Computed values

## B7N8Sb [Amm2]
vdW-DF2 results
remark: doubtful
electronic density of states near the Fermi level (within about 0.4 eV): 0.144 states/eV per atom